Calculations on the gas-phase reaction MoOBr3 + H2 → Mo(O)HBr2 + HBr with ωB97M-V//PBE0-D3(BJ) (remark: not checked against measurements) yield an enthalpy change of the reaction at 298 K of 81.1 kJ/mol, a Gibbs free energy change of the reaction at 298 K and 1 bar of 73 kJ/mol, a Gibbs free energy change of the reaction at 500 K and 1 bar of 66 kJ/mol and a Gibbs free energy change of the reaction at 700 K and 1 bar of 60 kJ/mol.